HSE gives monoclinic Li2CoAlO4 in No. 12 a computed minimum direct band gap of 4.55 eV and a computed band gap with SOC of 4.54 eV.
HSE gives monoclinic LiClO4·H2O in No. 15 a computed minimum direct band gap of 8.05 eV and a computed band gap with SOC of 8.02 eV.